formula, space group, theory, result
RhS2O6F2, #2, HSE, highest Rh on-site moment magnitude within atom-centered spheres 0.71 μ_B
Mn2OF3, #12, HSE, highest Mn on-site moment magnitude within atom-centered spheres 4.18 μ_B
IrTiYO6, #15, HSE, highest Ir on-site moment magnitude within atom-centered spheres 0.88 μ_B; highest O on-site moment magnitude within atom-centered spheres 0.20 μ_B
Tl2Fe2Br7, Cm, HSE, highest Fe on-site moment magnitude within atom-centered spheres 3.92 μ_B; highest Br on-site moment magnitude within atom-centered spheres 0.14 μ_B
Ca5Y7Al16Cr2Si2O48, P1, HSE, highest Cr on-site moment magnitude within atom-centered spheres 1.66 μ_B
LiKSbCl6, #163, HSE, highest Sb on-site moment magnitude within atom-centered spheres 0.19 μ_B; highest Cl on-site moment magnitude within atom-centered spheres 0.11 μ_B
PaBaLi2F8, #82, HSE, highest Pa on-site moment magnitude within atom-centered spheres 0.82 μ_B
SrIrCl6, C2/c, HSE, highest Ir on-site moment magnitude within atom-centered spheres 0.57 μ_B
CoBeI4, #82, HSE, highest Co on-site moment magnitude within atom-centered spheres 2.61 μ_B
MgCo5P8O28, #2, HSE, highest Co on-site moment magnitude within atom-centered spheres 3.08 μ_B; highest O on-site moment magnitude within atom-centered spheres 0.17 μ_B
Cu2PS5, P1, HSE, highest Cu on-site moment magnitude within atom-centered spheres 0.44 μ_B
FeCuF6, #148, HSE, highest Fe on-site moment magnitude within atom-centered spheres 4.08 μ_B; highest Cu on-site moment magnitude within atom-centered spheres 1.29 μ_B
SrNiF5, C2/c, HSE, highest Ni on-site moment magnitude within atom-centered spheres 0.85 μ_B
IrMnZnO6, #163, HSE, highest Mn on-site moment magnitude within atom-centered spheres 2.58 μ_B; highest Ir on-site moment magnitude within atom-centered spheres 1.14 μ_B; highest O on-site moment magnitude within atom-centered spheres 0.18 μ_B
CrTlCs2Cl6, #225, HSE, highest Cr on-site moment magnitude within atom-centered spheres 2.79 μ_B
Cu3Bi4BaO12, #204, HSE, highest Cu on-site moment magnitude within atom-centered spheres 0.69 μ_B